Simulation summary

Crystal & Space group & System & Method & Bulk value of the shortest Ta bond length [Å] & Löwdin charge of Ta in the bulk [e] \\
\hline
Rh & Fm-3m & Ta on Rh's site at the 1/2⟨110⟩ edge dislocation, Burgers vector 1/2⟨110⟩, line along ⟨112⟩, glide plane (111), one defect per 9.3 Å of line & DFT-PBEsol & 2.68 & 0.23 \\